{"formula": "Ba2TlSbO6", "sg": "Fm-3m", "case": "-1.5% biaxial strain in the (001) plane", "xc": "DFT (r2SCAN)", "atomic volume [Å³/atom]": 14.7}